Formula, System, Theory, Remark, Result
TiO2 glass, "B_{i}, site average, Fermi energy at the valence-band edge, α-rhombohedral B reference", r²SCAN, the same calculation in HSE06 failed its lab check; a learned potential made the glass, formation energy for q = +3 -8.81 eV; formation energy for q = +2 -6.11 eV; formation energy for q = +1 -3.27 eV
SiO2 glass, "Cu_{Si}, averaged over sites, Fermi level at the valence band maximum, referenced to fcc Cu and bulk elemental Si", r²SCAN, the same calculation in HSE06 failed its lab check; a learned potential made the glass, formation energy for q = 0 10.24 eV; formation energy for q = -1 11.90 eV; formation energy for q = -2 16.27 eV
amorphous Si2N2O, "interstitial Ca, mean over sites, Fermi level at the valence band's top, against fcc Ca", r²SCAN, the same calculation in HSE06 failed its lab check in oxides; a learned potential made the glass, formation energy for q = 0 -0.66 eV